Computed values

At the SevenNet-l3i5 (machine-learned potential) level, TiZr2HfO8 (P-4m2) shows an E_f of -3.22 eV atom⁻¹.
At the DFT (LDA) level, HgSiF6 (P4/mmm) shows a near-Fermi-level density of states (DOS, window half-width ≈ 0.2 eV) of 0.084 states/eV per atom.